First-principles data

At the PBEsol ΔSCF on r2SCAN+rVV10 geometries level, an Al atom (bonded to 2 C and Cl, and to F of the surface) of intact adsorbed AlMe2Cl on amorphous SiO2 surface with F at an areal density of 4.1 atoms/nm² (0.69 nm⁻² coverage) (remark: not checked against measurements; one small patch, and a learned potential made the glass; the surface is metastable, as it has a lower form; at best metastable, as a reacted form is lower) shows a shift in Al 2p3/2 binding energy from that of Al bonded to 2 C and Cl in gas-phase dimethylaluminum chloride (DMAC) of -0.93 eV.
At the ωB97M-V//ωB97X-D3(BJ) level, the product-side complex on the gas-phase ligand-exchange pathway from Nb(CH3)Cl4 + Al(CH3)3 to Nb(CH3)2Cl3 + Al(CH3)2Cl (spin singlet) (remark: not checked against measurements) shows an enthalpy relative to the separated reactants at 298 K of -116.7 kJ mol⁻¹.
At the optB86b-vdW on r2SCAN geometries level, migration of the Ti interstitial in VN in P-6m2, hexagonal (remark: not checked against measurements) shows a relative energy of the true interstitial configuration, referenced to the most stable configuration with the atom on a host site of 1.17 eV.
At the r2SCAN+rVV10 level, a free-standing rutile (P42/mnm) TiO2(001) slab with 10 cation layers (2×2 surface unit cell, area 84 Å², HF adsorbed on both sides, 8 on each) (remark: not checked against measurements; sensitive to the arrangement of H) shows an average bond length of 2-fold cation-coordinated OH at the termination with the higher vacuum level of 1.99 angstrom, an average Bader charge of OH bonded to 2 cations on the surface with the higher vacuum level of -0.58 e, a mean d(cation–H2O) for H2O bonded to 1 cation on the face with higher E_vac of 2.11 angstrom and a mean Bader charge on H2O coordinated to 1 cation on the higher-vacuum-level side of 0.08 e.
At the rev-vdW-DF2 level, SiH4 adsorbed on Si-terminated tetragonal WSi2(112) precovered with 4.8 CH3 per nm² (1.24 nm² cell) shows a q_Bader(ads) of 0.00 e, a ΔΦ (after minus before adsorption) of 0.00 eV and a largest harmonic frequency of the adsorbed species of 2180 cm-1.
At the DFT-PBEsol level, the Mn monomer at an A step (square microfacet) on Hf(0001) (remark: functionals disagree on its spin) shows a distance to the nearest Hf atom at the step's foot of 2.41 angstrom and a magnitude of the Hirshfeld spin moment at the step's foot of 0.00 Bohr magnetons.
According to RPBE//r2SCAN+rVV10, the reaction Zn(PMe3)* + 2 F* → ZnF2(PMe3)(g) at the added Zn atom (originally bonded to 5 F) on ZnF2(110) slab with one more ZnF2 unit (1.65 nm² surface cell) (remark: not checked against measurements; a state may be metastable) has a desorption energy of the etching product of 1.40 eV.
At the RPBE//rev-vdW-DF2 level, the surface reaction AlH(CH3)2* + CuCl* → AlH(CH3)2Cl* + Cu* on an Al/Cu-terminated η2-CuAl(001) slab in the b < c < a axis setting shows a reaction barrier referenced to the separately adsorbed reactants of 0.71 eV.